Computed values

Ge3KSi2 (space group C2/m) by r²SCAN => bulk modulus K 56 GPa
Cu2CdSnTe3S (space group Cm) by r2SCAN+rVV10 => bulk modulus K 56 GPa
beryllium tantalum nitride Be3Ta2N4 (space group P63/mmc) by r²SCAN => bulk modulus K 290 GPa
lutetium cobalt silicide LuCoSi (space group P4/nmm) by r²SCAN => bulk modulus K 107 GPa
Sc-Ni-Al compound ScNiAl (space group Imma) by r²SCAN => bulk modulus K 122 GPa
Sr4GeTe2 (space group I-42d) by r2SCAN+rVV10 => bulk modulus K 34 GPa
barium scandium selenide BaSc2Se4 (space group Pnma) by r2SCAN+rVV10 => bulk modulus K 63 GPa
Lu21In6HfN28 (space group R-3) by r²SCAN => bulk modulus K 190 GPa